{"compound": "Li7NbO6", "space_group": "R3, no. 146", "method": "PBE", "mean electron mass [electron masses]": 2.60}
{"compound": "zinc blende CSi", "method": "RPBE", "remark": "doubtful: it includes the strain energy of another functional's geometry", "energy relative to the C2 structure [meV/atom]": -707.3}